First-principles data

O vacancy with added NH near the a-SiO₂/a-InGaZnO₄ interface, 0.8 Å from interface 1 on the amorphous InGaZnO₄ side / HISS (remark: one site in one model; a lower structure may be missing; not checked against measurements) / binding energy of NH relative to the free radical (Fermi energy at the a-InGaZnO₄ conduction-band minimum, positive if favourable) 5.67 eV